First-principles data

| Crystal | System | Functional | Remark | log10 of the reactive sticking coefficient at 300 °C, neglecting site blocking by the layer |
|---|---|---|---|---|
| elementary step CH3CH2I* ⟶ C2H5* + I* on a Rh(111) surface precovered with hexafluoroacetylacetonate at 1.3 nm⁻² | 1.57 nm² cell, hfac: hexafluoroacetylacetonate | harmonic transition-state theory on RPBE//rev-vdW-DF2 | any barrier to entering the layer is left out; further bonds break past the saddle | -2.2 |
| reaction Mo(CH2CHCH2)Cp(CO)2* → Mo(cyclo[CCHCHCHCH])(CH2CHCH2)(CO)2* + H* on Mo(321) precovered with 10.8 NH per nm² | 1.67 nm² surface supercell | harmonic transition-state theory on rev-vdW-DF2 | this method missed its lab check on clean surfaces' barriers; the barrier may be far too high, as the top wasn't joined to the reactant; any barrier to entering the layer is left out; no saddle, as the path falls straight to the products; may be too fast, as any rise to the separated fragments isn't counted | -5.6 |
| reaction (CH3)2NNH2* → CH3N(CH2)NH2* + H* on Ru(0001) precovered with 1.3 DMPD per nm² | 1.59 nm² cell, dmpd: 2,4-dimethylpentadienyl | harmonic transition-state theory on RPBE//rev-vdW-DF2 | any barrier to entering the layer is left out; may be too fast, as any rise to the separated fragments isn't counted | -10.8 |
| *CH3CH2OH → *CH2CH2OH + *H on Ir(111) predosed with chlorine to 7.8 atoms nm⁻² | 1.03 nm² surface supercell | harmonic transition-state theory on rev-vdW-DF2 | this method missed its lab check on clean surfaces' barriers; the barrier may be too high, as the path starts above the reactants' lowest state; the search may have missed a lower arrangement of the layer | -11.2 |